Task: estimate the r2SCAN+rVV10 result for Nb2MoO8 (Cm).
Answer: volume per atom 12 Å^3/atom